Calculated properties

| Formula | Space group | Case | Theory | Remark | Result |
|---|---|---|---|---|---|
| C | Fd-3m | Al on C's site next to N on C's site, charge 0, atom: Al with 1 N at 1.76 Å and 3 C at 1.76 Å, part of the defect | HSE06 ΔSCF on r²SCAN geometries | such values missed their lab check, which had only other elements | ΔE_B(Al 2p) relative to Al_C (q = -1) 1.85 eV |
| Ru(CH2C(CH)CH2)(C6H6) adsorbed on Ru(0001) | - | - | rev-vdW-DF2 | this method missed its lab check | formation energy, ΔE_form, using solid Ru, CH₄ gas and H₂ gas as references 8.54 eV |
| adsorbed CHCNC on Al/Ir-terminated IrAl(110) | - | - | rev-vdW-DF2 | this method missed its lab check | formation energy (gas-phase references: CH₄, NH₃, H₂) 5.38 eV |
| clean GaN(10-10) | - | band of the antisymmetric Ga-N stretch of NH bonded to three Ga (mixed with the skeletal bend at NH bonded to three Ga; 2 modes per cell) at the reacting site after the step H2O(g) → OH* + H* (at two bonded surface atoms (bare Ga and bare N)), 1.3 nm² cell | PBEsol | the product may have lower forms; less sure, as it couples to atoms that were held | intensity-weighted band center in the harmonic approximation 572 cm-1 |
| InGaZnO₄ quenched into the amorphous state at 270 K ps⁻¹ | - | O atom (bonded to 2 In, 1 Ga and 1 Zn; 3.36 Å from the defect) at an O vacancy (charge 0; the missing O was bonded to 2 In and 2 Zn; nearest metals In at 1.4 Å, Zn at 2.0 Å, Zn at 2.0 Å, Zn at 3.3 Å and Ga at 3.3 Å) | r2SCAN | such values missed their lab check; a learned potential made the glass; the structure isn't a minimum in HSE06; includes a lasting rearrangement of the glass | ¹⁷O quadrupole coupling constant (C_Q) 2.86 MHz; asymmetry parameter η of the electric field gradient tensor 0.51 |
| β-Si₃N₄(0001) with surface densities of 6.0 nm⁻² for NH₂ and 6.0 nm⁻² for NH | - | band of the wag of NH2 bonded to two Si (one mode per cell) at the reacting site before the step N-MoF5* + N2H4 → N-MoF4(NHNH2)* + HF (earlier: MoF6 binds at N-H and loses F as HF; one surface proton had also moved), computational cell 1.5 nm² in area | PBEsol | such values missed their lab check in r2SCAN+rVV10 | harmonic normal-mode frequency 1255 cm-1 |
| F atom loss from gaseous SnHF₂ to form SnHF | - | - | r²SCAN-D4//ωB97X-D3(BJ) | not checked against measurements | ΔE_diss(0 K) 3.70 eV |
| W (110), bare | - | reaction Hf(OtBu)4 → C16H35HfO4* + H* (by C-H scission; Hf(OtBu)4 = tetrakis(tert-butoxo)hafnium) at a full inhibitor layer of pyridine (bound by pyridine → C5H4N* + ½ H2; 4.7 per nm²), less one molecule per cell,, surface cell area 1.48 nm², p = 10 Pa | transition-state theory on rev-vdW-DF2//r²SCAN+rVV10 | not checked against measurements; the inhibitors move aside, over an unknown barrier; with estimated vibrations | activation energy for reaction out of the adsorbed state from the Arrhenius equation at 250 °C 1.33 eV; log10 of the surface reaction rate constant relative to the adsorbed state, k in s⁻¹, T = 250 °C -3.1; lg(k_rev/s⁻¹), T = 250 °C 11.0; log10 of the reactive sticking probability at 250 °C -14.0 |
| Ge_i in amorphous Si₃N₄ | - | q = +1 e, Fermi level in mid-gap, arithmetic mean over the global-minimum sites of the cells | r²SCAN+rVV10 on r²SCAN geometries | not checked against measurements; a learned potential made the glass; the guest binds to a flaw of the glass in some cells; charge or spin leaves the guest in some cells | solution energy with respect to elemental bulk Ge 2.43 eV; solution energy relative to a free Ge atom -1.63 eV |
| substitutional Al on Si sites at the Σ11 (113)[11̄0] STGB in fluorite CoSi₂ | - | with 2.13 solute atoms per square nanometre | LAK + Landauer transport | the same calculation in r2SCAN missed its lab check on pure metals' clean boundaries; may not be converged | change in specific resistance relative to the clean grain boundary -0.48 fΩ m²; specific resistance (resistance × area) 1.59 fΩ m²; R̄ 55.8 %; specific Landauer conductance (per unit area) 0.3518 ×10¹⁵ S/m² |
| dissociation of an isolated BF₂Cl molecule into BFCl and F⁻ upon capture of a free electron | - | - | CCSD(T)//ωB97X-D3(BJ) | not checked against measurements | 0 K thermochemical limit for the reaction 3.89 eV |
| elementary step Rh(CH₃CH(CH₂)CH₃)(PF₃)₂* + H* → Rh(PF₃)₂* + CH₃CH(CH₃)CH₃* over RhAl(110) with mixed Al/Rh termination | - | - | RPBE//rev-vdW-DF2 | - | transition-state energy relative to the separately adsorbed reactants 0.30 eV |
| a-In₂O₃ | - | O atom (bonded to 4 In at 2.08 to 2.27 Å), undefected host, quenched structure no. 3 | r2SCAN | such values missed their lab check; a learned potential made the glass | ¹⁷O quadrupole coupling constant (C_Q) -2.16 MHz; asymmetry parameter η of the electric field gradient tensor 0.51 |
| bcc Mo Σ13 (431)[1̄11] symmetric tilt grain boundary containing S | - | 1.01 nm² per solute atom | RPBE | only its sign in r2SCAN was checked against measurements | free-surface minus interface segregation energy per solute atom (Rice-Wang, negative = embrittling), with the solute at its as-cleaved surface site -2.43 eV |
| bare (111)-oriented rhodium surface | - | ordered monolayer of the thiol C12H26S (R-SH → RS* + ½ H2, R = dodecyl), coverage 4.02 molecules nm⁻², 1 per surface cell | optB88-vdW on rev-vdW-DF2 geometries | not checked against measurements | reaction energy per molecule relative to the uncoated surface and gas-phase molecules (negative = favorable) -3.31 eV |
| a-SiO₂ with a surface OH coverage of 4.1 per nm² | - | reaction [C5H8O2]H* + RuO4 → [C5H8O2]ORuO2(OH)* at a full inhibitor layer of pivalic acid (bound by tBuCOOH + OH* → C5H9O2* + H2O; 2.8 per nm²), 1.45 nm² of surface per supercell | r²SCAN+rVV10 | not checked against measurements; one patch of a glass that a learned potential made; the slab has a lower form | energy of the transition state with respect to the separated reactants 0.91 eV; activation energy from the adsorbed state 1.48 eV; reaction energy from the separated reactants to the adsorbed products -1.20 eV |